{"compound": "Hg2As2PI", "space_group": "C2/c", "method": "DD-RSH-CAM with spin-orbit coupling", "offset of the lowest direct gap above the band gap calculated with DD-RSH-CAM [eV]": 0.19}
{"compound": "vacancy-ordered double perovskite Cs2TeI6", "method": "DD-RSH-CAM with spin-orbit coupling", "offset of the lowest direct gap above the band gap calculated with DD-RSH-CAM [eV]": 0.28}
{"compound": "Rb2SbBrCl4", "space_group": "I4mm", "method": "DD-RSH-CAM with spin-orbit coupling", "offset of the lowest direct gap above the band gap calculated with DD-RSH-CAM [eV]": 0.32}
{"compound": "imiterite HgAg2S2", "method": "DD-RSH-CAM with spin-orbit coupling", "offset of the lowest direct gap above the band gap calculated with DD-RSH-CAM [eV]": 0.00}
{"compound": "KNaC2", "space_group": "Pnma", "method": "DD-RSH-CAM", "offset of the lowest direct gap above the band gap calculated with DD-RSH-CAM [eV]": 0.00}
{"compound": "PbCsBr3", "space_group": "Cmcm", "method": "DD-RSH-CAM with spin-orbit coupling", "offset of the lowest direct gap above the band gap calculated with DD-RSH-CAM [eV]": 0.12}
{"compound": "PaInO4", "space_group": "C2/c", "method": "DD-RSH-CAM with spin-orbit coupling", "offset of the lowest direct gap above the band gap calculated with DD-RSH-CAM [eV]": 0.06}
{"compound": "Rb2KBiBr6", "space_group": "I4/m", "method": "DD-RSH-CAM with spin-orbit coupling", "offset of the lowest direct gap above the band gap calculated with DD-RSH-CAM [eV]": 0.00}